Computed values

compound & symmetry & case & functional & remark & result \\
\hline
alpha-Ga2O3 & R-3c & Mo at an interstitial site (Mo_i) & r2SCAN & the spin is unsure; a lower state may be missing; the guest may have taken a host atom's site & Mo site-projected magnetic moment inside the PAW augmentation sphere, defect charge +3 2.53 μ_B \\
HfCl4 on the hydroxylated (-111) facet of monoclinic-phase ZrO2 bearing 4.5 bridging OH nm⁻² & - & associative (non-dissociative) adsorption at 0.75 nm⁻² & RPBE-D3//r2SCAN+rVV10 & not checked against measurements; a bond of the surface opens & energy of adsorption, negative when adsorption is favorable -2.65 eV \\
pair of neutral F and Mn atoms in vacuum & - & lowest-energy state found, zero impact parameter, as a function of c.m. collision energy & scalar-relativistic MP2 & not checked against measurements & minimum internuclear distance at a collision energy of 1000 eV 0.3898 Å; minimum internuclear distance at a collision energy of 3000 eV 0.2424 Å \\
a single Pt adatom on Co(0001) & - & - & r2SCAN+rVV10 & this method missed its lab check on metal adatoms & adatom binding energy relative to the free atom (negative = bound) -5.374 eV \\
amorphous InGaZnO4 cooled from the melt at 3 K/ps & - & Ga atom (neighbours O at 1.86, 1.86 and 1.87 Å; H at 1.54 Å; nearest metal Zn at 2.85 Å; 1.54 Å from the defect) at an O vacancy holding one H (charge -1; as H on metal; the missing O was bonded to 2 Ga and 1 Zn; nearest metals Ga at 1.6 Å, Zn at 1.7 Å, Ga at 2.1 Å, Ga at 3.1 Å and Zn at 3.5 Å) & r2SCAN ΔSCF & not checked against measurements; a learned potential made the glass; it may ionize in a larger cell; metals trap two of the electrons, and in HSE06 such forms are almost never as stable as charge +1; without the cell's charged background, about 0.2 eV higher per unit of positive charge & gallium 2p core-level binding energy minus its mean value in the film without defects -0.24 eV \\
the reaction CHCHC(CHC)CHCH* → CHCHC(CHC)CHC* + H* on Ni(111) & - & - & harmonic transition-state theory on rev-vdW-DF2 & this method missed its lab check on barriers & log10 of the forward rate constant in s⁻¹ at 200 °C 8.0; log10 of the forward rate constant in s⁻¹ at 300 °C 9.0; log10 of the forward rate constant in s⁻¹ at 400 °C 9.6; common logarithm of the rate constant of the back reaction in s⁻¹ per site, at 300 °C and unit coverages 8.0 \\
bare W(110) surface & - & (tert-butylimido)tris(dimethylamido)tantalum adsorbed on a full inhibitor layer of aniline (bound by aniline → C6H6N* + ½ H2; 2.0 per nm²), less one molecule per cell,, 1.48 nm² periodic slab model & rev-vdW-DF2//r2SCAN+rVV10 & not checked against measurements & adsorption energy of the intact molecule, negative when bound -1.99 eV \\
shorted MIM capacitor with a monoclinic (P21/c) HfO2(001) dielectric and Mo(110) electrodes & - & 8 cation planes thick, clamped to the polar phase's lattice, twofold axis a along the polar phase's long axis, bcc Mo strained to fit the film, abrupt single-domain model & RPBE on r2SCAN+rVV10 geometries & not checked against measurements & out-of-plane electric field strength in the film 0.0 MV/cm \\
a-SiO2 with an OH site density of 4.1 sites/nm² & - & reaction [C2H3O2]* + HfCp2Me2 → Me* + [C2H3O2]Hf(C5H5)2Me (HfCp2Me2 = bis(cyclopentadienyl)dimethylhafnium) at a full inhibitor layer of acetic acid (bound by AcOH + OH* → C2H3O2* + H2O; 3.4 per nm²), less one molecule per cell,, 1.45 nm² supercell, gas pressure 10 Pa & transition-state theory on ωB97M-V//r2SCAN+rVV10 & not checked against measurements; from a constrained structure, not a true saddle; one patch of a glass that a learned potential made; the slab has a lower form; the true top may be higher; with estimated vibrations & log10 of the net rate per site in s⁻¹ at 150 °C, ignoring competing reactions -13.2; log10 of the net rate per site in s⁻¹ at 250 °C, ignoring competing reactions -11.1; log10 of the net rate per site in s⁻¹ at 350 °C, ignoring competing reactions -9.6 \\
clean (10-10)-oriented AlN surface & - & O atom (bonded to C, and to Al of the surface; one of 2 alike) of intact adsorbed CO2, surface coverage 1.08 nm⁻² & r2SCAN on r2SCAN+rVV10 geometries & - & ground-state q_Bader(O) -1.31 e; q_Bader(O) with the core hole (hole charge included) -0.74 e; ΔN_Bader of the adsorbate (core-hole state minus ground state, overestimates charge transfer) 0.39; peak-to-peak variation of the initial-state oxygen 1s shift among like atoms 0.12 eV \\
wet-chemical oxidation of SiGe by aqueous H2O2 as modeled at the Si-Si bond of the SiH2(OH)-Si(SiH3)(GeH3)2 cluster & - & with 3 extra water molecules treated explicitly, 1 mol L⁻¹ etchant, oxidation via a multistep mechanism & PBE0-D3(BJ)/SMD//B3LYP-D4 & this method missed its lab check & ΔG‡(25 °C, largest rise from reactants or any earlier minimum) 75.9 kJ/mol; log10 of the Eyring rate constant per bond (s⁻¹) at 25 °C and 1 M etchant -0.5 \\
the aqueous oxidation of the Si-Si bond of SiF-Si across the dimer of a nine-atom cage cut from Si(100) and capped with H (a cluster model of silicon) by H2O2 & - & 3 further explicit waters, etchant at 1 mol/L, multistep oxidation & ωB97M-V/C-PCM//B3LYP-D4 & this method missed its lab check & Gibbs free energy of the reactant complex relative to the separated reactants at 25 °C 33.7 kJ/mol; ΔG(INT) vs. separated reactants (adduct, 25 °C) 82.4 kJ/mol; relative Gibbs energy of TS2 at 25 °C (forming Si–O, breaking Si–Si and O–O, 2 H transfers, separated reactants = 0) 96.9 kJ/mol; G_rel of the product complex (25 °C, reference: infinitely separated reactants) -482.0 kJ/mol \\
B20 CoSi & P213 & - & PBEsol & not checked against measurements & ballistic-limit conductance per cross-sectional area, current crossing the (001) plane 0.0747 ×10¹⁵ S/m²; ballistic-limit conductance per cross-sectional area, current crossing the (110) plane 0.0754 ×10¹⁵ S/m²; ballistic-limit conductance per cross-sectional area, current crossing the (111) plane 0.0771 ×10¹⁵ S/m²; ⟨G/A⟩ in the ballistic limit, averaged over all plane normals 0.0755 ×10¹⁵ S/m² \\
O solute at the Σ9(114)[1-10] STGB in bcc Mo & - & 1 solute atom per 0.84 nm² & PBEsol & only its sign in r2SCAN was checked against measurements & effect of solute on work of separation, per solute atom, Rice-Wang (positive = cohesion-enhancing, negative = embrittling), ground-state solute site on either fracture surface -1.69 eV \\
aqueous cleavage of the B-N bond of B(OH)2-NHB(NH2)2 (a cluster model of boron nitride) by OH⁻ & - & 3 added explicit waters, c(etchant) = 1 mol/L, along the associative path & ωB97M-V/SMD//B3LYP-D4 & this method missed its lab check & G_rel of the product complex (25 °C, reference: infinitely separated reactants) -21.0 kJ/mol \\
SnO2 (P42/mnm) at a substitutional W doping level of 5.7×10²⁰/cm³ (2.08% of Sn positions) & - & neutral dopants in a periodic supercell, undoped r2SCAN lattice parameters, without SOC & LAK on r2SCAN geometries & not checked against measurements & mean energy of the second-lowest majority-spin W d level in the conduction band (above the valence band edge) 3.39 eV; bottom of the second-lowest majority-spin W d level in the conduction band (above the valence band edge) 3.24 eV; top of the second-lowest majority-spin W d level in the conduction band (above the valence band edge) 3.47 eV; filling of the second-lowest majority-spin W d level in the conduction band 0.0 %; share on W of the second-lowest majority-spin W d level in the conduction band 71 % \\
pair of neutral Ar and Mo atoms in vacuum & - & lowest-energy electronic solution found, vs. two non-interacting atoms & scalar-relativistic Hartree-Fock & not checked against measurements & potential energy of interaction with the atoms 0.25 Å apart 8159.8 eV; potential energy of interaction with the atoms 0.3 Å apart 5390.6 eV; potential energy of interaction with the atoms 0.35 Å apart 3766.1 eV; potential energy of interaction with the atoms 0.4 Å apart 2627.5 eV; potential energy of interaction with the atoms 0.45 Å apart 1874.9 eV; potential energy of interaction with the atoms 0.5 Å apart 1381.5 eV \\
W(001)/orthorhombic Hf0.5Zr0.5O2/W(001) stack & - & O atom (bonded to 1 Zr at 1.90 Å and 1 W at 1.91 Å with an angle of 142°; 1.7 Å into the orthorhombic Hf0.5Zr0.5O2 from the electrode's outer plane that the polarization points away from) in a stack & LAK ΔSCF on r2SCAN geometries & atoms' shifts narrowly missed their lab check; one small model of the interface; the shift's zero is unsure by a few tenths of an eV & ΔE_B(O 1s) relative to the average at 3–5.5 Å from the metal in orthorhombic Hf0.5Zr0.5O2 -0.25 eV \\
In2O3 (Ia-3) with Nb on 3.12% of the In sites (9.5×10²⁰ cm⁻³) & - & periodic array of neutral dopants, site beside 6 O, at the undoped r2SCAN lattice, site symmetry 2, no spin-orbit coupling & HSE06 on r2SCAN geometries & not checked against measurements; another form is close in energy, and other methods may prefer it; its carriers just fill a band of the ordered array, and might be free in a random alloy & mean energy of the third-lowest Nb d level in the conduction band (above the valence band edge) 5.45 eV; bottom of the third-lowest Nb d level in the conduction band (above the valence band edge) 5.44 eV; top of the third-lowest Nb d level in the conduction band (above the valence band edge) 5.46 eV; filling of the third-lowest Nb d level in the conduction band 0.0 %; share on Nb of the third-lowest Nb d level in the conduction band 49 % \\
rutile TiO2 with 2 Al for Ti and 1 O vacancy in 8 formula units & - & lowest arrangement found, (100) film at -2% biaxial strain, space group P1 & LDA & not checked against measurements & energy of the strained cell relative to the stress-free cell 21.7 meV per formula unit; average in-plane stress (tensile positive) -5.9 GPa \\
polar Pca2₁ ZrO2 containing La on 6.25% of cation sites together with compensating O-site vacancies on 1.56% of O sites & - & zero stress, single Zr30La2O63 SQS, single domain, axis 1 ∥ long axis, axis 3 ∥ P (fluorite reference) & LDA & not checked against measurements & d33 -4.0 pm/V; d31 -0.3 pm/V; d32 -3.2 pm/V; d15 -2.2 pm/V; d24 9.2 pm/V; film piezoelectric modulus d33,f under substrate clamping, along c -5.29 pm/V \\
SiGe:Sb (F-43m, N_Sb = 7.3×10²⁰ cm⁻³, 3.12% of Si sites) & - & non-SOC calculation, ordered alloy host at its undoped r2SCAN lattice constants, periodic neutral impurity array & TASK on r2SCAN geometries & not checked against measurements & L-valley energy relative to the conduction band minimum in the undoped host 0.541 eV; change with doping in the height of the L valley above the conduction band edge 0.003 eV \\
Si3Ge (P-4m2) with Sb on 0.694% of the Si sites (2.5×10²⁰ cm⁻³) & - & ordered alloy, periodic array of neutral dopants, site beside 2 Si and 2 Ge, at the undoped r2SCAN lattice, site symmetry mm2, no spin-orbit coupling & TASK on r2SCAN geometries & not checked against measurements; another form is close in energy, and other methods may prefer it & rms electron–impurity matrix element times supercell volume at momentum transfer 0.38 Å⁻¹, 0.18 eV from the band edge 13 eV Å³ \\
phosphorus on the Ru sublattice at the Σ3 (111)[1-10] symmetric tilt grain boundary in RuAl with the CsCl structure & - & with 1.62 solute atoms per square nanometre & r2SCAN & - & closest P-Ru approach 2.29 Å; closest P-Al approach 2.50 Å; P solute Bader net charge -1.16 e; expansion normal to the boundary relative to the clean boundary -0.01 Å \\
ceria (CeO2) & Fm-3m & Mo at an interstitial site (Mo_i) & r2SCAN with HSE06 band edges & a lower state may be missing; an unsure finite-size correction & zero-phonon transition energy for electron capture by the q = +4 defect 1.90 eV; E_rel (e⁻ capture at q = +4) 0.29 eV; mean phonon energy ħω for electron capture at q = +4 47 meV; Huang–Rhys factor (lower bound) for electron capture in the +4 charge state 6.2; classical barrier height E_b for radiationless electron capture at defect charge +4 2.20 eV; emission linewidth at 300 K for electron capture by the +4 charge state 0.33 eV \\
pair of neutral He and Li atoms in vacuum & - & lowest state identified, spin-unrestricted SCF & scalar-relativistic r2SCAN & - & expectation value of the total spin-squared operator S² at r = 2 Å 0.75; expectation value of the total spin-squared operator S² at r = 2.2 Å 0.75; expectation value of the total spin-squared operator S² at r = 2.4 Å 0.75; expectation value of the total spin-squared operator S² at r = 2.6 Å 0.75; expectation value of the total spin-squared operator S² at r = 2.8 Å 0.75; expectation value of the total spin-squared operator S² at r = 3 Å 0.75 \\
BaSi & Cmcm & r2SCAN structure, axes c < a < b & r2SCAN + spin-orbit coupling + Boltzmann transport with a constant mean free path & the same calculation in r2SCAN missed its lab check; the mean Hall coefficient's sign depends on the scattering that is assumed; so anisotropic that a polycrystal's value can lie far from the mean & ordinary R_H at 295 K (H ∥ a, low-field limit, negative if electron-like) -38.6 ×10⁻¹⁰ m³/C; ordinary Hall effect (OHE) coefficient in a weak b-axis magnetic field at 295 K (negative for electrons) 45.5 ×10⁻¹⁰ m³/C; ordinary weak-field Hall coefficient at 295 K with the field along the c axis (negative for electron-like carriers) -48.6 ×10⁻¹⁰ m³/C; direction-averaged ordinary low-field Hall coefficient R_H at 295 K (negative for electrons) -13.9 ×10⁻¹⁰ m³/C \\
surface reaction AlBr2_ads → AlBr_ads + Br_ads on Al3Sc(111), Al/Sc termination & - & - & harmonic transition-state theory on RPBE//rev-vdW-DF2 & - & log10 of the forward rate constant in s⁻¹ at 200 °C 11.6; log10 of the forward rate constant in s⁻¹ at 300 °C 11.8; log10 of the forward rate constant in s⁻¹ at 400 °C 11.9; common logarithm of the rate constant of the back reaction in s⁻¹ per site, at 300 °C and unit coverages 10.2 \\
gaseous Co(CO)3(NO)⁺ & - & doublet, cation of: tricarbonyl(nitrosyl)cobalt & ωB97X-D3(BJ) & - & highest spin population of a single coordinated CO from Hirshfeld analysis 0.03; Hirshfeld spin population on the nitrosyl ligand -0.76 \\
gaseous MgHEt⁻ & - & doublet, anion of: ethylhydridomagnesium & ωB97X-D3(BJ) & the ion is at best metastable & charge on the Mg atom from Hirshfeld population analysis (HPA) -0.15 e; Hirshfeld partial charge on the terminal hydrogen bound to the central magnesium -0.32 e; Hirshfeld charge of the ethyl ligand -0.53 e; Hirshfeld spin population on the Mg atom 0.83; Hirshfeld spin population ρ_spin of the single-atom H substituent on the central Mg 0.05; Hirshfeld spin population of the C2H5 ligand 0.12 \\
amorphous indium-zinc oxide (1:3 In:Zn) & - & Zn atom (neighbours O at 1.94, 1.96 and 1.98 Å; nearest metal Zn at 2.93 Å; 1.8 Å from the defect) with the most spin in its sphere at an O vacancy (charge +1; the missing O was bonded to 1 In and 3 Zn; nearest metals Zn at 1.8 Å, Zn at 2.0 Å, Zn at 2.4 Å, In at 2.6 Å and Zn at 3.1 Å) & r2SCAN & not checked against measurements; a learned potential made the glass; it may ionize in a larger cell; the isotropic part lacks core polarization; this form is never the stable one in HSE06 & ⁶⁷Zn Fermi contact coupling constant 190 MHz; principal value of A(⁶⁷Zn) with the smallest magnitude 183 MHz; intermediate-magnitude ⁶⁷Zn A-tensor principal component 185 MHz; ⁶⁷Zn hyperfine tensor eigenvalue of greatest magnitude 204 MHz \\
a-InGaZnO (In:Ga:Zn = 1:1:2) & - & O atom (bonded to 2 In and 2 Zn; 3.05 Å from the defect) (the higher in coupling of 2 such) at an O vacancy (charge 0; the missing O was bonded to 1 In, 1 Ga and 2 Zn; nearest metals In at 1.5 Å, Zn at 2.2 Å, Zn at 2.3 Å, Ga at 2.7 Å and Zn at 3.5 Å) & HSE06 on r2SCAN geometries & such values missed their lab check; a learned potential made the glass & C_Q(¹⁷O) 2.07 MHz \\